Compound  Space group  Theory  Remark  Result
Sc8MgC5  C2/m, monoclinic  r²SCAN  -  bulk modulus 89 GPa
I-Cu2WSe4  -  r2SCAN+rVV10  -  bulk modulus 29 GPa
Nb3VS6  P6322  r²SCAN  the magnetic order is undecided  largest atomic moment 1.80 μB; magnetisation 0.00 T; size of the spin polarisation at Fermi level 0.00 %; lead of parallel spins over the best other order -3 meV per magnetic atom
FeGa2O4  Imma, orthorhombic  r2SCAN+U  -  bulk modulus 201 GPa
Ti8CoOs3  P4/mmm, tetragonal  r²SCAN  -  shear modulus 94 GPa; Young's modulus 238 GPa
LuAlO3  Pnma  PBE0  -  calculated band gap 8.48 eV
KDyO2  R-3m, rhombohedral  r²SCAN  -  depth of the self-trapped hole's level 1.43 eV; hole self-trapping energy 0.483 eV
Cd4ZnTe5  I-4, tetragonal  r2SCAN+rVV10  -  volume 33.2 Å³ per atom